## cubic MgGaBi [F-43m]
HSE06 hybrid DFT results
electron effective mass: 0.13 electron masses